Formula; Space group; Case; Functional; Remark; Result
CaNi4O8; R-3m; P substituting for O (site 2 of 2), 12.5% P; r²SCAN; doubtful: the cells may differ in a second way, such as a distortion that only some of them made, so their differences needn't come from the stated change; largest spin moment on one atom 0.819 μB
AgCu7; No. 69; lithium on the silver site, 1 of 4 replaced; vdW-DF2; -; substitution energy -0.93 eV
double perovskite Ba2HoNbO6; -; -; PBEsol+SOC; -; "largest spin moment on one atom 3.718 μB; largest orbital moment on one atom, in size 3.058 μB"
Ba2Pd6SiAs; R-3m; neutral Ba vacancy, 30-atom cell; GGA-PBEsol; -; "mean outward shift of the defect site's first shell of neighbours -0.057 Å; largest shift of a host atom 0.459 Å"
In5Se6; C2/m; Cd substituting for In (site 2 of 3), 1 in 15; r²SCAN; -; substitution energy -0.16 eV
Mg4Rh2Ag3; P-3m1; (10-10) surface, 7.7 Å film; r²SCAN; -; work function 3.88 eV
Ni7As2Te; No. 139; zinc on the nickel site (12-fold site), 7.14% Zn doping; r²SCAN; -; "lattice constant a 3.901 Å; lattice constant c 17.50 Å; mean distance from the doped site to its 12 nearest neighbours 2.658 Å; change in volume per atom 2.022 %"
Ba8Mg; I4/mmm; -; TPSS; doubtful: it includes the strain energy of another functional's geometry; energy of formation 0.03 eV per atom
Ba2Ir3O9; I23; Fe substituting for Ir, 1 in 6; LDA; doubtful: it includes the strain energy of another functional's geometry; substitution energy -1.14 eV
YGeS; I4/mmm; (100) surface, 5.6 Å film; LDA; doubtful; density of states within about 0.2 eV of the Fermi level 0.453 states/eV per atom
AuCu5; No. 189; -; N12; -; density of states within about 0.4 eV of the Fermi level 0.297 states/eV per atom
Pt7ZnSi2; No. 139; neutral silicon self-interstitial, 30-atom supercell; r2SCAN+SOC; -; density of states within about 0.4 eV of the Fermi level 0.368 states/eV per atom
LaPt3Sb; No. 107; -; GGA-PBEsol; -; lowest optical phonon at the zone centre (negative if imaginary) 72.88 cm⁻¹
chalcopyrite CuBSe2; No. 122; zirconium on the copper site, 1 of 8 replaced; GGA-PBEsol; -; substitution energy 2.08 eV
SnPtS2Se2; No. 8; 2D form, N = 2 layers; HSE06+D3; -; calculated smallest direct gap 1.771 eV
YInBi2; P4/mmm; (110) surface, 11.8 Å film; r²SCAN; -; "mean distance to the nearest neighbour 3.187 Å; distance between the film's outermost nuclei 9.136 Å; shortest distance between two atoms 3.055 Å"
TaWSSe3; No. 8; antimony on the selenium site (site 1 of 6), 1 of 12 replaced; BEEF-vdW; doubtful: it includes the strain energy of another functional's geometry; substitution energy 1.74 eV
Sc3As2S; -; (010)-oriented slab, ~8 Å thick; GGA-PBEsol; -; calculated band gap 0.00 eV
MgVO3; No. 63; gallium on the vanadium site, 1 of 6 replaced; r²SCAN; -; substitution energy 3.13 eV
Ca2AgIn; Fm-3m; Hg substituting for Ag, 1 in 8; HSE; -; substitution energy -0.63 eV
δ-Sb2Te; -; -; LDA; doubtful; density of states within about 0.4 eV of the Fermi level 0.160 states/eV per atom
Ba2HfZr2O8; No. 12; -; OFR2; -; mean electron mass 1.18 electron masses
(110)-oriented Pd8AgGa2 surface; No. 12; 3.8 Å thick film; r2SCAN+SOC; -; calculated band gap 0.00 eV
MgNiO3; No. 62; -; HSE; -; calculated band gap 1.11 eV